Computed values

## La3 S6 Sb1 [Cmc2₁], hole carriers
r2SCAN + spin-orbit coupling results
S (300 K, doping 1e+18 cm⁻³): 684 μV/K
S (300 K, doping 1e+19 cm⁻³): 485 μV/K
S (300 K, doping 1e+20 cm⁻³): 287 μV/K
S (300 K, doping 1e+21 cm⁻³): 87 μV/K

## beta-lithium beryllium silicate, n-type carriers
r2SCAN + spin-orbit coupling results
S (300 K, doping 1e+18 cm⁻³): -420 μV/K
S (300 K, doping 1e+19 cm⁻³): -228 μV/K
S (300 K, doping 1e+20 cm⁻³): -77 μV/K

## Al1 O6 Sc3 [R3̄], hole carriers
r2SCAN + spin-orbit coupling results
S (300 K, doping 1e+18 cm⁻³): 735 μV/K
S (300 K, doping 1e+19 cm⁻³): 537 μV/K
S (300 K, doping 1e+20 cm⁻³): 340 μV/K
S (300 K, doping 1e+21 cm⁻³): 154 μV/K

## Ga(SO4)F [C2/c], electrons
HSE06 + spin-orbit coupling results
S (300 K, doping 1e+18 cm⁻³): -406 μV/K
S (300 K, doping 1e+19 cm⁻³): -215 μV/K
S (300 K, doping 1e+20 cm⁻³): -69 μV/K

## CsVO3 [Pbcm], electrons
HSE06 + spin-orbit coupling results
remark: The electrons are so heavy that they may hop rather than move in bands, which the calculation assumes
S (300 K, doping 1e+18 cm⁻³): -761 μV/K
S (300 K, doping 1e+19 cm⁻³): -563 μV/K
S (300 K, doping 1e+20 cm⁻³): -366 μV/K
S (300 K, doping 1e+21 cm⁻³): -176 μV/K

## pyrochlore lanthanum zirconate, n-type carriers
r2SCAN + spin-orbit coupling results
S (300 K, doping 1e+18 cm⁻³): -518 μV/K
S (300 K, doping 1e+19 cm⁻³): -322 μV/K
S (300 K, doping 1e+20 cm⁻³): -151 μV/K
S (300 K, doping 1e+21 cm⁻³): -86 μV/K

## strontium nitride iodide [R3̄m], hole carriers
r2SCAN + spin-orbit coupling results
remark: The holes are so heavy that they may hop rather than move in bands, which the calculation assumes
S (300 K, doping 1e+18 cm⁻³): 846 μV/K
S (300 K, doping 1e+19 cm⁻³): 647 μV/K
S (300 K, doping 1e+20 cm⁻³): 449 μV/K
S (300 K, doping 1e+21 cm⁻³): 253 μV/K

## Na2 Pd1 Se2 [Cmc2₁], hole carriers
r2SCAN + spin-orbit coupling results
remark: The undoped crystal's own electrons and holes change the coefficient by 10 μV/K or more up to 10¹⁹ per cm³ at 900 K, and the second set's often at heavier doping and lower temperature too. Those values, of which some even have their sign reversed, hang on the gap, and on giving electrons and holes the same relaxation time. r2SCAN usually makes a gap too narrow. HSE06 gives these bands a gap of 1.54 eV
S (300 K, doping 1e+18 cm⁻³): 584 μV/K
S (300 K, doping 1e+19 cm⁻³): 388 μV/K
S (300 K, doping 1e+20 cm⁻³): 207 μV/K
S (300 K, doping 1e+21 cm⁻³): 90 μV/K

## Ga1 Pt1 Ta1 [F4̄3m], hole carriers
HSE06 + spin-orbit coupling results
S (300 K, doping 1e+18 cm⁻³): 579 μV/K
S (300 K, doping 1e+19 cm⁻³): 382 μV/K
S (300 K, doping 1e+20 cm⁻³): 193 μV/K
S (300 K, doping 1e+21 cm⁻³): 63 μV/K

## Cd1 Cu2 Ge1 S1 Te3 [Cm], n-type carriers
r2SCAN + spin-orbit coupling results
remark: The undoped crystal's own electrons and holes change the coefficient by 10 μV/K or more up to 10¹⁸ per cm³ at 300 K, up to 10¹⁹ at 600 K and up to 10¹⁹ at 900 K, and the second set's often at heavier doping and lower temperature too. Those values hang on the gap, and on giving electrons and holes the same relaxation time. r2SCAN usually makes a gap too narrow. HSE06 gives these bands a gap of 0.66 eV
S (300 K, doping 1e+18 cm⁻³): -277 μV/K
S (300 K, doping 1e+19 cm⁻³): -148 μV/K
S (300 K, doping 1e+20 cm⁻³): -56 μV/K

## O8 Sn1 Zr3 [P4̄3m], n-type carriers
r2SCAN + spin-orbit coupling results
S (300 K, doping 1e+18 cm⁻³): -637 μV/K
S (300 K, doping 1e+19 cm⁻³): -439 μV/K
S (300 K, doping 1e+20 cm⁻³): -250 μV/K
S (300 K, doping 1e+21 cm⁻³): -122 μV/K

## α-ThSi2-type strontium disilicide, n-type carriers
r2SCAN + spin-orbit coupling results
remark: The undoped crystal's own electrons and holes change the coefficient by 10 μV/K or more up to 10²¹ per cm³ at 300 K, up to 10²¹ at 600 K and up to 10²¹ at 900 K, and the second set's often at heavier doping and lower temperature too. Those values hang on the overlap, and on giving electrons and holes the same relaxation time. r2SCAN can close a real gap. HSE06 gives these bands no gap
S (300 K, doping 1e+18 cm⁻³): -1 μV/K
S (300 K, doping 1e+19 cm⁻³): -1 μV/K
S (300 K, doping 1e+20 cm⁻³): -2 μV/K
S (300 K, doping 1e+21 cm⁻³): -3 μV/K

## BaSrTe2 [R-3m], holes
r2SCAN + spin-orbit coupling results
S (300 K, doping 1e+18 cm⁻³): 471 μV/K
S (300 K, doping 1e+19 cm⁻³): 277 μV/K
S (300 K, doping 1e+20 cm⁻³): 111 μV/K
S (300 K, doping 1e+21 cm⁻³): 34 μV/K

## HfV2O7 [Pa-3], electrons
r2SCAN + spin-orbit coupling results
S (300 K, doping 1e+18 cm⁻³): -588 μV/K
S (300 K, doping 1e+19 cm⁻³): -391 μV/K
S (300 K, doping 1e+20 cm⁻³): -202 μV/K
S (300 K, doping 1e+21 cm⁻³): -65 μV/K

## tetragonal CsAuCl₃ perovskite [I4/mmm], hole carriers
r2SCAN + spin-orbit coupling results
remark: The undoped crystal's own electrons and holes change the coefficient by 10 μV/K or more up to 10¹⁸ per cm³ at 600 K and up to 10¹⁹ at 900 K, and the second set's often at heavier doping and lower temperature too. Those values, of which some even have their sign reversed, hang on the gap, and on giving electrons and holes the same relaxation time. r2SCAN usually makes a gap too narrow. HSE06 gives these bands a gap of 0.94 eV
S (300 K, doping 1e+18 cm⁻³): 484 μV/K
S (300 K, doping 1e+19 cm⁻³): 289 μV/K
S (300 K, doping 1e+20 cm⁻³): 123 μV/K
S (300 K, doping 1e+21 cm⁻³): 32 μV/K

## NaPO3NH3 [P63], electrons
r2SCAN + spin-orbit coupling results
S (300 K, doping 1e+18 cm⁻³): -406 μV/K
S (300 K, doping 1e+19 cm⁻³): -215 μV/K
S (300 K, doping 1e+20 cm⁻³): -69 μV/K

## Al2 Ge1 Te1 [I4̄2d], n-type carriers
r2SCAN + spin-orbit coupling results
S (300 K, doping 1e+18 cm⁻³): -480 μV/K
S (300 K, doping 1e+19 cm⁻³): -286 μV/K
S (300 K, doping 1e+20 cm⁻³): -118 μV/K
S (300 K, doping 1e+21 cm⁻³): -34 μV/K

## Fe1 H6 Sr2 [Fm3̄m], hole carriers
r2SCAN + spin-orbit coupling results
remark: The undoped crystal's own electrons and holes change the coefficient by 10 μV/K or more up to 10¹⁸ per cm³ at 900 K, and the second set's often at heavier doping and lower temperature too. Those values hang on the gap, and on giving electrons and holes the same relaxation time. r2SCAN usually makes a gap too narrow. HSE06 gives these bands a gap of 3.68 eV; The holes are so heavy that they may hop rather than move in bands, which the calculation assumes
S (300 K, doping 1e+18 cm⁻³): 888 μV/K
S (300 K, doping 1e+19 cm⁻³): 690 μV/K
S (300 K, doping 1e+20 cm⁻³): 492 μV/K
S (300 K, doping 1e+21 cm⁻³): 298 μV/K

## SnTa2O6 [C2/c], holes
HSE06 + spin-orbit coupling results
S (300 K, doping 1e+18 cm⁻³): 559 μV/K
S (300 K, doping 1e+19 cm⁻³): 361 μV/K
S (300 K, doping 1e+20 cm⁻³): 171 μV/K
S (300 K, doping 1e+21 cm⁻³): 41 μV/K

## As1 Cd1 Sb1 Sn1 [I2₁2₁2₁], hole carriers
HSE06 + spin-orbit coupling results
S (300 K, doping 1e+18 cm⁻³): 18 μV/K
S (300 K, doping 1e+19 cm⁻³): 194 μV/K
S (300 K, doping 1e+20 cm⁻³): 78 μV/K
S (300 K, doping 1e+21 cm⁻³): 29 μV/K

## Cd1 Mg1 S2 [Cm], n-type carriers
HSE06 + spin-orbit coupling results
S (300 K, doping 1e+18 cm⁻³): -309 μV/K
S (300 K, doping 1e+19 cm⁻³): -133 μV/K
S (300 K, doping 1e+20 cm⁻³): -35 μV/K

## As4 Be2 Si1 Sn1 [I4̄], n-type carriers
r2SCAN + spin-orbit coupling results
remark: The undoped crystal's own electrons and holes change the coefficient by 10 μV/K or more up to 10¹⁸ per cm³ at 900 K, and the second set's often at heavier doping and lower temperature too. Those values hang on the gap, and on giving electrons and holes the same relaxation time. r2SCAN usually makes a gap too narrow. HSE06 gives these bands a gap of 1.20 eV
S (300 K, doping 1e+18 cm⁻³): -356 μV/K
S (300 K, doping 1e+19 cm⁻³): -172 μV/K
S (300 K, doping 1e+20 cm⁻³): -59 μV/K

## tetragonal cesium azide, n-type carriers
r2SCAN + spin-orbit coupling results
S (300 K, doping 1e+18 cm⁻³): -546 μV/K
S (300 K, doping 1e+19 cm⁻³): -350 μV/K
S (300 K, doping 1e+20 cm⁻³): -176 μV/K
S (300 K, doping 1e+21 cm⁻³): -77 μV/K

## As2 Ca1 Ga2 [P6₃/mmc], hole carriers
r2SCAN + spin-orbit coupling results
remark: The undoped crystal's own electrons and holes change the coefficient by 10 μV/K or more up to 10¹⁸ per cm³ at 600 K and up to 10¹⁹ at 900 K, and the second set's often at heavier doping and lower temperature too. Those values hang on the gap, and on giving electrons and holes the same relaxation time. r2SCAN usually makes a gap too narrow. HSE06 gives these bands a gap of 0.47 eV
S (300 K, doping 1e+18 cm⁻³): 268 μV/K
S (300 K, doping 1e+19 cm⁻³): 108 μV/K
S (300 K, doping 1e+20 cm⁻³): 34 μV/K

## calcium dialuminate [C2/c], n-type carriers
r2SCAN + spin-orbit coupling results
S (300 K, doping 1e+18 cm⁻³): -387 μV/K
S (300 K, doping 1e+19 cm⁻³): -198 μV/K
S (300 K, doping 1e+20 cm⁻³): -60 μV/K

## B2 cadmium oxide, n-type carriers
HSE06 + spin-orbit coupling results
S (300 K, doping 1e+18 cm⁻³): 0 μV/K
S (300 K, doping 1e+19 cm⁻³): -5 μV/K
S (300 K, doping 1e+20 cm⁻³): -16 μV/K

## Ga4Sb3As [P-43m], holes
r2SCAN + spin-orbit coupling results
remark: The undoped crystal's own electrons and holes change the coefficient by 10 μV/K or more up to 10¹⁹ per cm³ at 300 K, up to 10¹⁹ at 600 K and up to 10²⁰ at 900 K, and the second set's often at heavier doping and lower temperature too. Those values, of which some even have their sign reversed, hang on the overlap, and on giving electrons and holes the same relaxation time. r2SCAN can close a real gap. HSE06 gives these bands a gap of 0.27 eV
S (300 K, doping 1e+18 cm⁻³): 8 μV/K
S (300 K, doping 1e+19 cm⁻³): 89 μV/K
S (300 K, doping 1e+20 cm⁻³): 70 μV/K
S (300 K, doping 1e+21 cm⁻³): 26 μV/K

## lead sesquioxide [Cmcm], hole carriers
HSE06 + spin-orbit coupling results
S (300 K, doping 1e+18 cm⁻³): 630 μV/K
S (300 K, doping 1e+19 cm⁻³): 434 μV/K
S (300 K, doping 1e+20 cm⁻³): 249 μV/K
S (300 K, doping 1e+21 cm⁻³): 123 μV/K

## B3 Ca4 Na1 O9 [Ama2], n-type carriers
r2SCAN + spin-orbit coupling results
S (300 K, doping 1e+18 cm⁻³): -422 μV/K
S (300 K, doping 1e+19 cm⁻³): -230 μV/K
S (300 K, doping 1e+20 cm⁻³): -78 μV/K

## Ba2 Cu3 P4 [Ibam], hole carriers
r2SCAN + spin-orbit coupling results
remark: The undoped crystal's own electrons and holes change the coefficient by 10 μV/K or more up to 10²¹ per cm³ at 300 K, up to 10²¹ at 600 K and up to 10²¹ at 900 K, and the second set's often at heavier doping and lower temperature too. Those values, of which some even have their sign reversed, hang on the overlap, and on giving electrons and holes the same relaxation time. r2SCAN can close a real gap. HSE06 gives these bands no gap
S (300 K, doping 1e+18 cm⁻³): 1 μV/K
S (300 K, doping 1e+19 cm⁻³): 1 μV/K
S (300 K, doping 1e+20 cm⁻³): 0 μV/K
S (300 K, doping 1e+21 cm⁻³): -11 μV/K

## NaReO4 [I41/a], electrons
HSE06 + spin-orbit coupling results
S (300 K, doping 1e+18 cm⁻³): -642 μV/K
S (300 K, doping 1e+19 cm⁻³): -444 μV/K
S (300 K, doping 1e+20 cm⁻³): -249 μV/K
S (300 K, doping 1e+21 cm⁻³): -81 μV/K

## Cd1 Hg1 Mg2 Se4 [I4̄2m], n-type carriers
HSE06 + spin-orbit coupling results
S (300 K, doping 1e+18 cm⁻³): -258 μV/K
S (300 K, doping 1e+19 cm⁻³): -96 μV/K
S (300 K, doping 1e+20 cm⁻³): -25 μV/K